Task: estimate the r²SCAN result for the (101) face of orthorhombic dinickel germanide (no spin).
Answer: work function 4.84 eV

Q: What does r²SCAN give for the (331) face of Y2NiZn intermetallic (Fm-3m) (no spin)?
A: The work function is 3.28 eV.

Q: What does r²SCAN give for the (0001) surface of Tb2Fe3Al (P63/mmc)?
A: The work function is 2.99 eV.

Q: What does r²SCAN give for the (11-20) surface of IrSb (P63/mmc)?
A: The work function is 4.97 eV.